- B2 Bi1 Fe1 O6 (space group R-3, #148): r²SCAN+U rms displacement at 298 K (O, c) 0.104 Å, rms displacement at 298 K (O, perpendicular to c) 0.079 Å
- Al2 P2 Sr1 (space group P6_3/mmc, #194): r2SCAN meta-GGA mean on site force constant (Sr) 90 N/m, mean on site force constant (Al) 135 N/m, mean on site force constant (P) 143 N/m
- Sr7H12Cl2 (space group P-6), holes: HSE06+SOC highest power factor over relaxation time (300 K) 12 ×10¹⁰ W/(m K² s), highest power factor over relaxation time (600 K) 21 ×10¹⁰ W/(m K² s), highest power factor over relaxation time (900 K) 28 ×10¹⁰ W/(m K² s)
- Y3ONS2 (space group C2/m), holes: r²SCAN+SOC Seebeck coefficient at 300 K (doping 1e+18 per cm³) 564 μV/K, Seebeck coefficient at 300 K (doping 1e+19 per cm³) 366 μV/K, Seebeck coefficient at 300 K (doping 1e+20 per cm³) 175 μV/K, Seebeck coefficient at 300 K (doping 1e+21 per cm³) 54 μV/K
- Ge1 In4 Sb2 Te1 (space group I-42m, #121), p-type transport: HSE06+SOC highest power factor over relaxation time (300 K) 4.5 ×10¹⁰ W/(m K² s), highest power factor over relaxation time (600 K) 15 ×10¹⁰ W/(m K² s), highest power factor over relaxation time (900 K) 32 ×10¹⁰ W/(m K² s)
- Be1 O4 Zn3 (space group Pmn2_1, #31), at 600 K: r2SCAN meta-GGA cubic forces at classical thermal displacements percent of harmonic 27, four phonon percent of heat carrying phonons scattering 12, tunnelling percent of conductivity 6
- Ca1 Mn1 O6 Ru1 (space group P312, #149): r²SCAN+U mean on site force constant (Ca) 90 N/m, mean on site force constant (Mn) 373 N/m, mean on site force constant (Ru) 534 N/m, mean on site force constant (O) 199 N/m
- Cu1 Ni3 (space group R-3m, #166): DFT (PBEsol) phonon-limited resistivity at 300 K 2.3 μΩ cm
- pyrargyrite (Ag3SbS3), conduction electrons: r²SCAN+SOC (remark: The undoped crystal's own electrons and holes change the coefficient by 10 μV/K or more up to 10¹⁸ per cm³ at 900 K, and the second set's often at heavier doping and lower temperature too. Those values hang on the gap, and on giving electrons and holes the same relaxation time. r2SCAN usually makes a gap too narrow. HSE06 gives these bands a gap of 1.64 eV) Seebeck coefficient at 300 K (doping 1e+18 per cm³) -494 μV/K, Seebeck coefficient at 300 K (doping 1e+19 per cm³) -299 μV/K, Seebeck coefficient at 300 K (doping 1e+20 per cm³) -133 μV/K, Seebeck coefficient at 300 K (doping 1e+21 per cm³) -43 μV/K
- Al2 Mg1 Te4 (space group I-42m, #121): r2SCAN meta-GGA refractive indices for light polarised (across c) 2.554, refractive indices for light polarised (along c) 2.478
- Cd1 In2 S4 (space group Fd-3m, #227), conduction electrons: HSE06+SOC Seebeck coefficient at 600 K (doping 1e+18 per cm³) -338 μV/K, Seebeck coefficient at 600 K (doping 1e+19 per cm³) -157 μV/K, Seebeck coefficient at 600 K (doping 1e+20 per cm³) -49 μV/K
- Ba2Ca2BiSbS (space group I4mm), electrons: r²SCAN+SOC (remark: The undoped crystal's own electrons and holes change the coefficient by 10 μV/K or more up to 10¹⁸ per cm³ at 600 K and up to 10¹⁹ at 900 K, and the second set's often at heavier doping and lower temperature too. Those values hang on the gap, and on giving electrons and holes the same relaxation time. r2SCAN usually makes a gap too narrow. HSE06 gives these bands a gap of 0.56 eV) Seebeck coefficient at 600 K (doping 1e+18 per cm³) -346 μV/K, Seebeck coefficient at 600 K (doping 1e+19 per cm³) -249 μV/K, Seebeck coefficient at 600 K (doping 1e+20 per cm³) -101 μV/K